r2SCAN+U gives doubly ordered perovskite NaYNiWO6 a log moment slope with log volume of 0.01 and a hydrostatic bulk modulus of 150 GPa.